Calculated properties

Crystal; Space group; System; Functional; Result; experiment
Al2CS; R-3m, no. 166; -; r2SCAN+rVV10; atomic volume 15.5 Å³ per atom; -
RbLiS; P4/nmm, no. 129; -; r2SCAN+rVV10; ΔHf -1.41 eV per atom; -
monoclinic strontium monoaluminate; -; -; G0W0 from r2SCAN, before the exciton; theoretical Eg (G0W0, no excitonic correction) 7.33 eV; -
SrCu2O2; I4_1/amd, no. 141; -; DFT-PBEsol; magnetization M 0.00 μB/atom; -
V5B6; Cmmm; -; DFT-r2SCAN; "direction-averaged CLTE at room temperature (full QHA with r2SCAN) 5.4 ×10⁻⁶ K⁻¹; fraction of the positive contribution to thermal expansion canceled by modes with negative Grüneisen parameters at room temperature (r2SCAN) 0.00 %"; -
HfCo2B2; I4/mmm, no. 139; compare: mixture; DFT (LDA); "volume V calculated within the local density approximation (LDA) 9.65 Å³ per atom; energy of formation ΔEf (DFT-LDA) -0.785 eV per atom"; -
HfFe3Co8Ga4; R-3m; -; DFT-r2SCAN; atomic volume 11.9 Å³ per atom; -
ZnMoO4; P2/c; -; DFT-r2SCAN; "theoretical density 5.72 g/cc; energy relative to competing phases -26 meV atom⁻¹; cohesive energy Ec 5.06 eV per atom"; ZnMoO4 (P-1): density = 4.34 g/cm³
Sc2ZnN; P6_3/mmc, no. 194; -; the RPA on the bulk modulus (on r2SCAN's orbitals); random phase approximation (RPA) bulk modulus B 106 GPa; -
(110)-oriented MgGa2GeN4 surface; I-42m, no. 121; -; DFT-r2SCAN; E_surf 1.99 J/m^2; -
BaCdPF; P4/nmm, no. 129; -; DFT-r2SCAN; "rigidity modulus 29 GPa; modulus of elasticity 74 GPa"; -
Mg2GaSbN4; Pmn2_1, no. 31; -; derived from r2SCAN and from the RPA on the volume (on r2SCAN's orbitals); RPA contraction -0.1 %; -